[r²SCAN with HSE06's edges] intermetallic HfRu2PtIn2 (space group P4/mmm), partner: GaN(10-10): n-type Schottky barrier height on GaN(10−10) (r2SCAN with HSE06 band edges) = 1.68 eV, r2SCAN hole SBH in contact with GaN(10−10) using band edges from HSE06 = 1.52 eV